Simulation summary

At the r²SCAN level, YbNbN2 [#166] shows a bulk modulus of 234 GPa.